DFT results

| crystal | space group | system | functional | lowest optical phonon frequency at Γ (imaginary shown as negative) [cm^-1] |
|---|---|---|---|---|
| SrMgAg2Zn2 | P-3m1 | - | r2SCAN | 62.77 |
| Ba3LaN4 | I4/mmm | - | PBEsol | -86.37 |
| ZrS2 | P6_3mc | uniaxial [11-20] strain of +2% | r2SCAN+D3(BJ) | 23.15 |
| Mg3Zr2 | R-3m | - | r2SCAN | 64.70 |